Simulation summary

- Rb₃LaTm₂S₆ (C2/m): r²SCAN+rVV10 average volume per atom 27.5 Å3/atom
- K₂CdTl₃ (Cm): r²SCAN average Bader volume of K 23.4 Å³, average Bader volume of Cd 34.8 Å³, average Bader volume of Tl 39.9 Å³